1. orthorhombic TiGe3O8 (Cmmm, orthorhombic): HSE06 calculated minimum direct band gap 3.78 eV, calculated Eg (with SOC) 3.54 eV, volumetric mass density 5.71 g/cc, energy relative to the most stable decomposition products 33 meV/atom
2. monoclinic CsSi8H (P2/m, monoclinic): r2SCAN magnetization M 0.00 μB per atom